Formula; Space group; Theory; Volume [Å3/atom]
Bi1 F4 Tl1; P-1; r2SCAN; 16.3